With DFT-r2SCAN, we obtain for N1 S3 Te4 Y8 in R-3m, rhombohedral an average volume of yttrium atoms by Bader partitioning of 16.3 Å^3, an average volume of nitrogen atoms by Bader partitioning of 19.4 Å^3, an average volume of tellurium atoms by Bader partitioning of 38.5 Å^3 and an average volume of sulfur atoms by Bader partitioning of 27.5 Å^3.
Calculations on V6Mo5Ru in Immm with DFT-r2SCAN yield a CIELAB lightness L* of 82, a CIELAB a* of 0.00, a color parameter b* of 4 and a C*_ab of 4.
With DFT-r2SCAN, we obtain for CaNiSi2 in Cmcm a plasma energy ħω_p of 4.93 eV, an rms electron group velocity at E_F of 6.35 ×10⁵ m/s, a λ × ρ_0 of 13.5 ×10⁻¹⁶ Ω m², a smallest intraband plasma frequency of 3.85 eV, a max. plasma freq. of 5.64 eV and a resistivity–mean free path product along the best axis of 10.2 ×10⁻¹⁶ Ω m².
Calculations on C9H6BrNO in P21/c, monoclinic with DFT-HSE06 yield a computed min. direct gap of 3.95 eV and a computed band gap with SOC of 3.95 eV.
With DFT-r2SCAN, we obtain for Cs2KPuO5 in Immm a magnetization M of 0.00 Bohr magnetons per atom.
With DFT-r2SCAN, we obtain for Hf1 Ir2 Sr1 Ti1 in I-4m2, tetragonal a reflectance trough wavelength of 390 nm and a reflectance R(λ_dip) of 39 %.
Calculations on Co1 Cr3 Na4 O8 in C2/m, monoclinic with DFT-HSE06 yield a magnitude of the largest Cr magnetic moment within atomic spheres of 2.47 Bohr magnetons.
With r2SCAN+U, we obtain for MgMnP4O12 in C2/c an elastic stiffness C46 of -6.5 GPa.